With r2SCAN+rVV10, we obtain for C12H13ClN2O4 [P-1] a mean atomic volume of 9.2 Å³/atom. With r2SCAN, we obtain for BiF11Pd2 [I4/mcm] a mean atomic volume of 14.1 Å³/atom. With r2SCAN, we obtain for FeIrRuSi [F-43m] a mean atomic volume of 12.9 Å³/atom. Calculations on Ag2CuO2 [Immm] with r2SCAN+U yield a mean atomic volume of 12.9 Å³/atom. With r2SCAN, we obtain for LaPtSi2 [Cmcm] a mean atomic volume of 19.7 Å³/atom. With r2SCAN, we obtain for Rh2SnY6 [Immm] a mean atomic volume of 26.4 Å³/atom. With r2SCAN+rVV10, we obtain for CsTiPSe5 [P-1] a mean atomic volume of 29.1 Å³/atom. With r2SCAN, we obtain for Ga6Rh4Y [P-6m2] a mean atomic volume of 16.1 Å³/atom.